First-principles data

r²SCAN+rVV10 run on Br adsorbed on clean Pt(111), coverage 11.2 nm⁻², in-plane supercell area: 0.80 nm2 (remark: a rebuilt layer, which a real surface needn't reach; from a provisional projection; r2SCAN+rVV10's magnetism here may be an artefact) finished: mean Br-Pt ICOHP (added Br bonded to 2 Pt) = -2.05 eV, mean Br-Pt bond order ICOBI (added Br bonded to 2 Pt) = 0.34